Computed values

compound & symmetry & method & result \\
\hline
Cu$_2$SiS$_3$ & Imm2 & r2SCAN & m$_e$* 0.45 m_e \\
GaFe$_3$H & Pm$\bar{3}$m & PBE & density 7.90 g/cm^3; energy relative to competing phases -7 meV per atom; atomisation energy per atom 4.03 eV per atom; density of states at the Fermi energy 0.64 per eV per atom \\